First-principles data

We ran PBE+D3(BJ) on an atomically thin sheet of LaYC<sub>2</sub>I<sub>2</sub> in Cm, monoclinic (number of layers: 2) and found that its cleaving energy is 0.26 J m⁻².